Task: estimate the DFT (r2SCAN) result for Hg12Cd11TiO24 (C2/m).
Answer: magnetic moment 0.00 μB per atom

Task: estimate the DFT (r2SCAN) result for rhombohedral K$_3$Tl$_3$SnO$_8$ (R$\bar{3}$m).
Answer: magnetic moment 0.00 μB per atom

Q: What does r2SCAN+U give for tetragonal Ca$_4$MnO$_5$ (I4/m)?
A: The magnetic moment is 0.00 μB per atom.

Task: estimate the DFT (r2SCAN) result for orthorhombic LuFe$_4$Ge$_2$ (Pnnm).
Answer: magnetic moment 1.37 μB per atom